DFT results

At the B3LYP-D4/C-PCM level, the first transition state in the aqueous oxidation of the Si-P bond of SiH2(OH)-PH2 (a cluster model of phosphorus-doped silicon) by peracetic acid (3 further explicit waters, etchant at 1 mol/L, multistep oxidation; at this point: P-O forms and O-O breaks) shows a length of the Si–P bond to the leaving group of 2.277 Å and a modulus of the imaginary frequency ωi of 488 cm^-1.

At the B3LYP-D4/C-PCM level, the fifth transition state in the aqueous oxidation of the Si-P bond of SiH2(OH)-PH2 (a cluster model of phosphorus-doped silicon) by peracetic acid (3 further explicit waters, etchant at 1 mol/L, multistep oxidation; at this point: Si-P breaks and 2 H transfers) shows a length of the Si–P bond to the leaving group of 2.444 Å and a modulus of the imaginary frequency ωi of 594 cm^-1.